Calculated properties

amorphous SiO<sub>2</sub> with 4.1×10¹⁴ OH/cm², MoCl5 adsorbed on a full inhibitor layer of trimethoxy(propyl)silane (bound by Si(nPr)(OMe)3 + H* → SiC5H13O2* + CH4O; 2.8 per nm²), less one molecule per cell,, 1.45 nm² surface unit cell, gas-phase pressure of 10 Pa by transition-state theory on rev-vdW-DF2//r2SCAN+rVV10 (remark: not checked against measurements; one patch of a glass that a learned potential made; the slab has a lower form; with estimated vibrations) => log10 of the equilibrium fractional coverage of the molecular (non-dissociated) precursor state at 400 °C, ignoring its reactions -6.9